Simulation summary

formula	symmetry	system	functional	remark	ΔE_sub [eV]
NaKC2	Pnma	Cs_{K}, 1 of 8 replaced	TM	doubtful: it includes the strain energy of another functional's geometry	0.3